Computed values

| Formula | Functional | C-N distance in the transition state (breaking bond) [Å] | Magnitude of the transition state's imaginary frequency (rigid slab) [cm-1] | Net Bader charge on the adsorbate in the transition state [e] | Zero-point correction to the forward barrier [eV] |
|---|---|---|---|---|---|
| elementary step CHNH* + * → CH* + NH* on Al-terminated RuAl(100) | rev-vdW-DF2 | 2.27 | 350 | -2.65 | -0.14 |
| the reaction CHNH* → CH* + NH* on Si-terminated C49-TiSi2(021) (axes a < c < b) | rev-vdW-DF2 | 2.02 | 355 | -2.08 | -0.11 |